MgCrO4 (magnesium chromate(VI)) (space group Cmcm, #63) / r²SCAN / mean on site force constant (Mg) 139 N/m / mean on site force constant (Cr) 1018 N/m / mean on site force constant (O) 285 N/m
BaSc2S4 (space group Cmcm) / r²SCAN / mean on site force constant (Ba) 90 N/m / mean on site force constant (Sc) 120 N/m / mean on site force constant (S) 103 N/m
CaY2O4 (space group Pnma, #62) / r²SCAN / mean on site force constant (Ca) 100 N/m / mean on site force constant (Y) 258 N/m / mean on site force constant (O) 148 N/m
SrRu4Sb12 (space group Im-3, #204) / r²SCAN / mean on site force constant (Sr) 36 N/m / mean on site force constant (Ru) 198 N/m / mean on site force constant (Sb) 132 N/m
chalcopyrite BeSnN2 / r²SCAN / mean on site force constant (Be) 174 N/m / mean on site force constant (Sn) 387 N/m / mean on site force constant (N) 275 N/m
BS2 (boron disulfide) (space group P21/c, #14) / r2SCAN+rVV10 / mean on site force constant (B) 339 N/m / mean on site force constant (S) 236 N/m
Al3O4F (space group Cc, #9) / r²SCAN / mean on site force constant (Al) 352 N/m / mean on site force constant (O) 312 N/m / mean on site force constant (F) 145 N/m
Ca4As2Se (space group Fd-3m, #227) / r2SCAN+rVV10 / mean on site force constant (Ca) 79 N/m / mean on site force constant (As) 104 N/m / mean on site force constant (Se) 61 N/m
MnSeO4·H2O (space group C2/c) / r2SCAN+U / mean on site force constant (Mn) 142 N/m / mean on site force constant (H) 249 N/m / mean on site force constant (Se) 943 N/m / mean on site force constant (O) 316 N/m
AgAlSiS4 (space group I-4, #82) / r²SCAN / mean on site force constant (Ag) 49 N/m / mean on site force constant (Al) 201 N/m / mean on site force constant (Si) 302 N/m / mean on site force constant (S) 167 N/m
MgNiTi2O6 (space group R3, #146) / r2SCAN+U / mean on site force constant (Mg) 158 N/m / mean on site force constant (Ni) 182 N/m / mean on site force constant (Ti) 391 N/m / mean on site force constant (O) 219 N/m
MnTaO4 (space group P-1) / r2SCAN+U / mean on site force constant (Mn) 295 N/m / mean on site force constant (Ta) 493 N/m / mean on site force constant (O) 231 N/m